Simulation summary

hydroxylated (101) face of α-cristobalite SiO2 with 4.9 OH nm⁻² present as single silanols, band of the O-H stretch of hydrogen-bonded OH bonded to Si (one mode per cell) at the reacting site after the step O-SiMe3* + HfCl4 → O-HfCl3* + SiMe3Cl (earlier: SiMe3(NMe2) binds at O-H and loses NMe2 as HNMe2), 1.6 nm² cell | PBEsol (remark: not checked against measurements; the product may have lower forms; rough, from few k-points) | in-plane IR intensity per cell (x + y) 790 km/mol